## Ag₂Cu₇ [P-31m, trigonal]
r2SCAN meta-GGA results
bulk modulus: 143 GPa

## Sc4Au4Te7Se [R3m]
DFT-LDA results
remark: doubtful: it includes the strain energy of another functional's geometry
energy of formation: -0.53 eV/atom

## GeO₈SiTi₂ [I-4m2, tetragonal]
r2SCAN meta-GGA results
hole mass (harmonic mean over directions): 1.954 m_e
median energy of the optical transitions: 6.234 eV

## cobalt dichloride [Fm-3m, cubic]
rev-vdW-DF2 results
remark: not the ground state
net moment: 1.00 μB/atom